Calculated properties

HSE06 run on MgIn8, (001) film, about 10 Å thick, with Al for the outermost In (remark: doubtful) finished: electronic DOS in a window of about ±0.2 eV centered on the Fermi energy = 0.335 states/eV per atom
HSE06 run on intermetallic Ti3WNi2(101) surface (P4/mmm, no. 123), slab thickness = 11.7 Å (remark: doubtful: it includes the strain energy of another functional's geometry) finished: surface energy = 2.64 J m⁻²
PBEsol run on Bi3SbSe6(010) surface (P21/m, no. 11), slab thickness = 8.2 Å finished: calculated band gap = 1.24 eV
HSE06 run on Y4CuAg3Se8 (P3m1) finished: calculated band gap = 2.43 eV
MACE-MPA-0 (machine-learned potential) run on SrGa2Te4 (Cccm) finished: B0 = 25 GPa
LAK run on intermetallic Ti4MoRh11 (Ama2, no. 40), large pair separation finished: electronic DOS in a window of about ±0.4 eV centered on the Fermi energy = 0.778 states/eV per atom
HSE06 run on intermetallic Mn2Fe2Co(11-20) surface (R3m, no. 160), slab thickness = 3.6 Å finished: electronic DOS in a window of about ±0.2 eV centered on the Fermi energy = 0.240 states/eV per atom, degree of spin polarisation around EF = -9.52 %, largest local magnetic moment (spin contribution) = 4.011 Bohr magnetons
PBEsol run on CrVMoO7 (chromium vanadium molybdenum oxide) (P-1, no. 2), Sn substitutional on Cr, substitution level 1/4 finished: net magnetic moment of the simulation cell (spin only) = 8 Bohr magnetons, largest local magnetic moment (spin contribution) = 2.195 Bohr magnetons
HSE06 run on AuGaSe2 (gold gallium selenide) (I-42m, no. 121), (101)-oriented surface, slab thickness = 10.3 Å finished: ⟨dNN⟩ = 2.396 angstrom, slab thickness between the outermost nuclei = 9.563 angstrom, shortest interatomic distance = 2.297 angstrom
PET-OMAD-S (machine-learned potential) run on SnGe4S2Te3(11-20) surface (R3m, no. 160), slab thickness = 4.1 Å finished: surface energy = 0.24 J m⁻²
r²SCAN+D3(BJ) run on layered perovskite NaLaTiO4(100) surface, slab thickness = 3.7 Å finished: ionisation energy = 5.93 eV
TM run on CdAl4Sb2As2Se (Pm, no. 6) finished: absorption edge at α = 10 μm⁻¹ = 2.417 eV, reflectance R at λ = 589 nm = 33.93 %, refractive index at a wavelength of 589 nm = 3.778, extinction coefficient at 589 nm = 0.210, refractive index at a wavelength of 193 nm = 1.084, extinction coefficient at 193 nm = 2.349